Computed values

According to DFT (r2SCAN), trigonal CaHMgN (space group P3m1) has a V/N of 13.9 Å^3/atom.
At the r2SCAN, from the optical spectrum level, cubic LiPdSb (space group F$\bar{4}$3m) shows a plasma frequency ω$_{p}$ of the free electrons of 7.23 eV.
At the DFT (r2SCAN) level, BiCe2N2 (space group I4/mmm, tetragonal) shows a mass density of 7.93 g/cc, a signed distance to the hull of all other phases (positive above) of -121 meV atom⁻¹, an E$_{coh}$ of 5.44 eV atom⁻¹ and an electronic density of states at the Fermi level N(E$_{F}$) of 0.23 per eV per atom.
At the optB86b-vdW level, trigonal indium selenoiodide (space group P3m1) shows a theoretical band gap of 0.15 eV.
At the DFT (r2SCAN) level, rhombohedral H$_{2}$P$_{2}$Ti$_{3}$ (space group R$\bar{3}$m) (remark: the magnetic order is undecided) shows a largest local moment of 0.20 μB, a μ_0M_s of 0.00 T, an absolute value of the spin polarization at E$_{F}$ of 0.0 % and an E(lowest non-FM order) − E(FM) of -1 meV per magnetic atom.
At the r2SCAN, for its lowest face level, α2-GaTi$_{3}$ shows a γ$_{s}$ of 2.03 J m⁻² and a work function of 4.10 eV.
According to hybrid DFT (HSE06), rhombohedral lanthanum oxyfluoride has a theoretical direct band gap of 6.02 eV.
According to G0W0 with spin-orbit coupling, monoclinic BiFO$_{3}$Te (space group P2$_{1}$) has a theoretical band gap of 4.66 eV.
Experiment gives SnS (Pnma) an electron mass of 0.45 m_e (density-of-states, approximate). According to DFT (r2SCAN), TlI-type tin(II) sulfide has a m$_{e}$* of 0.25 m_e.
According to r2SCAN, from the optical spectrum, CsCl-type CdSr has a plasma frequency ω$_{p}$ of the free electrons of 5.19 eV.
According to hybrid DFT (HSE06), hexagonal copper antimony ditelluride (space group P6$_{3}$mc) has a V/N of 28.4 Å^3/atom.
According to DFT (PBEsol), rhombohedral AuSb$_{7}$Te$_{2}$ (space group R$\bar{3}$m) has a V/N of 27.8 Å^3/atom.